When PuSb (Fm-3m) is measured, the ordered moment is 0.63 μB (for Pu). r²SCAN predicts that PuSb in P4/mmm (remark: doubtful: it relaxed to a cell whose proportions differ from the given one's by over 8%) has a density of states within about 0.2 eV of the Fermi level of 1.442 states/eV per atom, a mean Fermi velocity of 2.228 10⁵ m/s, a spin polarisation near the Fermi level of 66.18 %, a largest spin moment on one atom of 5.386 μB and an energy relative to the Pm-3m structure of -37.61 meV/atom.

GGA-PBEsol gives orthorhombic intermetallic In<sub>3</sub>Sn<sub>5</sub> in Pmmm, No. 47 an energy of formation of -0.01 eV per atom.